Within LDA on r2SCAN+rVV10 geometries, an unsupported 8-cation-layer ZrO2 (110) slab cleaved from the cubic Fm-3m phase (H2O uptake: 3 per 36 Å² per face) (remark: not checked against measurements; the film left that phase as it relaxed, and what it became depends on the search; some molecules are loosely bound and turn easily; sensitive to the arrangement of H) is found to have an unsigned vacuum potential jump ΔV_vac between opposite faces of 1.23 eV.